ωB97M-V with measured sublimation enthalpies predicts that the reaction Ru(acac)2(CO)2(g) + 2 SiH4(g) → Ru(s) + 2 SiH3OC(CH3)(CHC(CH3)(O))(g) + 1/4 Hacac(g) + 3/4 CO2(g) (Hacac: acetylacetone (enol), acac: acetylacetonate) (remark: this method missed its lab check) has a 298 K reaction enthalpy of -1.75 eV. CCSD(T) with measured sublimation enthalpies predicts that the reaction MoBr4(g) → Mo(s) + 2 Br2(g) has a 298 K reaction enthalpy of 2.12 eV.